First-principles data

Al$_{5}$P$_{4}$Sb (I$\bar{4}$), (100) surface plane, film thickness 17.7 Å by HISS+SOC -> calculated lowest direct bandgap 1.956 eV
RbBS$_{2}$, slab cut parallel to the (11$\bar{2}$0) plane, slab thickness of about 8 Å by HSE06 -> calculated lowest direct bandgap 3.775 eV
Ga$_{2}$Al$_{3}$P$_{4}$As (Imm2), (010) surface plane, film thickness 3.9 Å by PBEsol -> calculated lowest direct bandgap 1.907 eV
RhSbO$_{4}$ (P2$_{1}$/c), (010) surface plane, film thickness 4.6 Å by PBEsol -> calculated lowest direct bandgap 0.661 eV
MgCdZn3Te5 (R3m) by HSE12s -> calculated lowest direct bandgap 1.975 eV
AsO$_{2}$ (arsenic dioxide) (Pnma) by rev-vdW-DF2 -> calculated lowest direct bandgap 3.540 eV
ScAlO$_{3}$ (scandium orthoaluminate) (P2$_{1}$/m), (010) surface plane, film thickness 9.7 Å by PBEsol -> calculated lowest direct bandgap 3.845 eV
Rb2Te5 (C2/m), (001) surface, 10.2 Å film by HSE12 -> calculated lowest direct bandgap 1.493 eV
PbCd$_{2}$Se$_{3}$ (C2/c), (010) surface plane, film thickness 12.3 Å by HSE12 -> calculated lowest direct bandgap 1.926 eV
Ge$_{5}$S$_{2}$Se$_{2}$Te (Cm) by HSE06 -> calculated lowest direct bandgap 0.384 eV
Ba2ZnBi2 (Ibam) by PBEsol (remark: doubtful: the gap is so narrow that the bands may be crossed or inverted) -> calculated lowest direct bandgap 0.312 eV
Mg$_{2}$RuH$_{6}$ (Fm$\bar{3}$m), (111) surface plane, film thickness 11.4 Å by HSE06 -> calculated lowest direct bandgap 4.509 eV
SiSSe (P21/c), sheet, 2 layers by HSE06+D3 -> calculated lowest direct bandgap 4.057 eV
SnH$_{2}$F$_{2}$ (P2$_{1}$), 2D sheet, layer count 1 by HSE06+D3(BJ) -> calculated lowest direct bandgap 5.804 eV
RbCl3 (P-1), (100) surface, 22.0 Å film by HSE12s (remark: doubtful: the run may have ended in a false, metastable or unconverged electronic or spin state) -> calculated lowest direct bandgap 3.784 eV
BeZnS$_{2}$, slab cut parallel to the (11$\bar{2}$0) plane, slab thickness ca. 7 Å, Miller indices {110} in the underlying cubic lattice, Se substitution at the outermost S positions by HSE03 -> calculated lowest direct bandgap 4.145 eV
KCl2 (C2/m), (010) surface, 10.8 Å film by TPSS -> calculated lowest direct bandgap 2.264 eV
SiC (Amm2), (010) surface, 12.6 Å film by r2SCAN (remark: doubtful: the gap is so narrow that the bands may be crossed or inverted) -> calculated lowest direct bandgap 0.022 eV; vs lab value: bulk SiC (3C, F-43m): smallest direct gap 6.0 eV (298 K)
Al$_{2}$GeTe (I$\bar{4}$2d), (110) surface plane, film thickness 14.8 Å by HSE06 -> calculated lowest direct bandgap 1.289 eV
Cd2ZnS2Te (Imm2) by r2SCAN+D4+SOC -> calculated lowest direct bandgap 0.867 eV
CsHSe, slab cut parallel to the (100) plane, ~10 Å thick, indexed on the ordered crystal's axes, outermost Cs replaced by Rb by PBEsol -> calculated lowest direct bandgap 2.524 eV
In$_{3}$GaAlSb$_{5}$ (Imm2) by HISS -> calculated lowest direct bandgap 0.953 eV
Cd$_{2}$HgSe$_{2}$Te (Cm), (010) surface plane, film thickness 11.0 Å by HSE06 -> calculated lowest direct bandgap 1.653 eV
Zn3S2Te (P3m1), (11-20) surface, 5.9 Å film by r2SCAN -> calculated lowest direct bandgap 2.511 eV